At the r2SCAN level, ScNiPtIn [F-43m, #216] shows a L* (CIELAB colour) of 73, an a* (CIELAB colour) of 3, a CIE 1976 b* coordinate of 5 and a CIELAB chroma C* of 6.